F10MnSr4 (I4/m) by r2SCAN+U and HSE06 => electronic part of the relative permittivity (εel) 2.17, ε_ion 6.49, refr. index 1.47, birefringence 0.001, below-gap reflectance 0.036, optical polarizability 15.2 Å³ per formula unit
PdAlCr4S8 (I-4m2), at 300 K by r²SCAN => single-grain lattice thermal conductivity κl (a axis, 100 nm grain) 4.7 W m-1 K-1, lattice thermal conductivity along the b axis within a single 100 nm grain 4.7 W m-1 K-1, κL along c in a single 100 nm grain 4.0 W m-1 K-1
scandium(III) selenite (P6_3/m), n-type carriers by r2SCAN + spin-orbit coupling => thermopower S with 1e+18 carriers/cm³ at 300 K -537 uV/K, thermopower S with 1e+19 carriers/cm³ at 300 K -341 uV/K, thermopower S with 1e+20 carriers/cm³ at 300 K -159 uV/K, thermopower S with 1e+21 carriers/cm³ at 300 K -40 uV/K
F6MgNiPd (P4_2nm) by r2SCAN+U and HSE06 => highest polar LO phonon frequency 555 1/cm
InLa2O6Y (P2_1/c), at T = 300 K by r²SCAN => lattice component of thermal conductivity (κl) 2.7 W m-1 K-1, lattice thermal conductivity κl in the absence of isotopic disorder 2.7 W m-1 K-1, lattice thermal conductivity at a grain size of 100 nm 2.0 W m-1 K-1, lattice contribution to the thermal diffusivity 1.1 mm²/s, constant-volume volumetric heat capacity ρc_v 2.37 MJ/(m³ K), mode-heat-capacity-weighted average anharmonic linewidth as a percentage of frequency 3.8
H4PtRb2 (P4_2/mnm) by r²SCAN => highest polar LO phonon frequency 1732 1/cm
nickel(II) orthosilicate (Pnma), at T = 300 K by r2SCAN+U => κL along a 8.7 W m-1 K-1, lattice thermal conductivity along [010] 13 W m-1 K-1, phonon thermal conductivity parallel to c 16 W m-1 K-1
Ba5Se4S (Immm), electrons by HSE06 + spin-orbit coupling => thermopower S with 1e+18 carriers/cm³ at 900 K -638 uV/K, thermopower S with 1e+19 carriers/cm³ at 900 K -441 uV/K, thermopower S with 1e+20 carriers/cm³ at 900 K -248 uV/K, thermopower S with 1e+21 carriers/cm³ at 900 K -89 uV/K